Calculated properties

Compound & Symmetry & Theory & Result \\
\hline
ordered Hf$_{1.5}$Ti$_{0.5}$CN & P$\bar{6}$m2 & HSE06 & bulk modulus 256 GPa \\
Au$_3$Ga$_2$Zn & P4/mmm & PBEsol & lowest optical phonon at the zone centre (negative if imaginary) 25.84 cm⁻¹ \\